{"formula": "gaseous AsH2(hmds)⁺", "case": "doublet, cation of: (bis(trimethylsilyl)amino)arsine", "xc": "ωB97X-D3(BJ)", "central atom–ligand distance d(As–H) [Å]": 1.506, "distance between the arsenic and nitrogen atoms [Å]": 1.778, "hydrogen–arsenic–hydrogen angle [degrees]": 102, "narrowest H–As–N angle [degrees]": 103, "largest angle subtended at As by H and N [degrees]": 104}